DFT results

polycrystalline bcc Mo interconnect line with a 1 nm nonconducting liner, trench twice as deep as wide, 295 K, diffuse walls, grain length a third of the conductor's width | r2SCAN + a Boltzmann-Landauer line model (remark: not checked against measurements; some of the line model's inputs missed their lab checks; the grain boundaries' resistance may not be converged) | per-length wire resistance in a 12 nm wide trench: 1640 Ω/μm
polycrystalline fcc Al metallization line with a 0.5 nm insulating liner, trench twice as deep as wide, 295 K, diffuse walls, grains as long as the conductor is wide | r2SCAN + a Boltzmann-Landauer line model (remark: not checked against measurements; some of the line model's inputs missed their lab checks) | per-length wire resistance in a 8 nm wide trench: 1200 Ω/μm | per-length wire resistance in a 10 nm wide trench: 607 Ω/μm | per-length wire resistance in a 15 nm wide trench: 185 Ω/μm | per-length wire resistance in a 20 nm wide trench: 82.5 Ω/μm | per-length wire resistance in a 50 nm wide trench: 7.55 Ω/μm
polycrystalline fcc Rh metallization line with a 1 nm insulating liner, trench twice as deep as wide, 295 K, diffuse walls, grain length three times the conductor's width | r2SCAN + a Boltzmann-Landauer line model (remark: not checked against measurements; some of the line model's inputs missed their lab checks; the functionals differ widely on the bulk resistivity) | per-length wire resistance in a 12 nm wide trench: 351 Ω/μm
polycrystalline θ-CuAl2 interconnect line with a 1 nm nonconducting liner, trench twice as deep as wide, 295 K, diffuse walls, no grain boundaries | LAK + a Boltzmann-Landauer line model (remark: not checked against measurements; some of the line model's inputs missed their lab checks) | per-length wire resistance in a 12 nm wide trench: 497 Ω/μm
polycrystalline fcc Ag interconnect line with no liner, trench twice as deep as wide, 295 K, diffuse walls, grains as long as the conductor is wide | PBEsol + a Boltzmann-Landauer line model (remark: not checked against measurements; some of the line model's inputs missed their lab checks; the grain boundaries' resistance may not be converged; the grain boundaries' resistance may depend on the cell) | per-length wire resistance in a 8 nm wide trench: 903 Ω/μm | per-length wire resistance in a 10 nm wide trench: 479 Ω/μm | per-length wire resistance in a 15 nm wide trench: 154 Ω/μm | per-length wire resistance in a 20 nm wide trench: 69.9 Ω/μm | per-length wire resistance in a 50 nm wide trench: 6.32 Ω/μm
a polycrystalline CsCl-type NiAl interconnect line with a 2 nm nonconducting liner, trench twice as deep as wide, 295 K, diffuse walls, grains as long as the conductor is wide | LAK + a Boltzmann-Landauer line model (remark: not checked against measurements; some of the line model's inputs missed their lab checks; the grain boundaries' resistance may not be converged; the grain boundaries' resistance may depend on the cell) | per-length wire resistance in a 10 nm wide trench: 2610 Ω/μm | per-length wire resistance in a 15 nm wide trench: 600 Ω/μm | per-length wire resistance in a 20 nm wide trench: 242 Ω/μm | per-length wire resistance in a 50 nm wide trench: 19.9 Ω/μm
polycrystalline fluorite CoSi2 interconnect line with no liner, trench twice as deep as wide, 295 K, diffuse walls, grains as long as the conductor is wide | PBEsol + a Boltzmann-Landauer line model (remark: not checked against measurements; some of the line model's inputs missed their lab checks; the grain boundaries' resistance may not be converged; a grain boundary is taken without spin, though a magnetic state lies lower; the grain boundaries' resistance may depend on the cell) | per-length wire resistance in a 8 nm wide trench: 3520 Ω/μm | per-length wire resistance in a 10 nm wide trench: 1890 Ω/μm | per-length wire resistance in a 15 nm wide trench: 623 Ω/μm | per-length wire resistance in a 20 nm wide trench: 290 Ω/μm | per-length wire resistance in a 50 nm wide trench: 29.1 Ω/μm
polycrystalline CsCl-type IrAl interconnect line with no liner, trench twice as deep as wide, 295 K, diffuse walls, grains as long as the conductor is wide | r2SCAN + a Boltzmann-Landauer line model (remark: not checked against measurements; some of the line model's inputs missed their lab checks; the functionals differ widely on the bulk resistivity; the grain boundaries' resistance may not be converged) | per-length wire resistance in a 8 nm wide trench: 10400 Ω/μm | per-length wire resistance in a 10 nm wide trench: 5370 Ω/μm | per-length wire resistance in a 15 nm wide trench: 1630 Ω/μm | per-length wire resistance in a 20 nm wide trench: 703 Ω/μm | per-length wire resistance in a 50 nm wide trench: 49.8 Ω/μm